Simulation summary

## alpha-potassium tetrabromozincate, neutral zinc vacancy defect (Vac_{Zn}), 28-atom supercell, referenced to the pure elements
HSE06 results
remark: doubtful: it includes the strain energy of another functional's geometry
formation energy E_f: 4.70 eV

## SrLaIr2Ga2 in P-3m1, (11-20) surface, 8.6 Å film
LDA results
remark: doubtful: it includes the strain energy of another functional's geometry
E_surf: 1.11 J/m²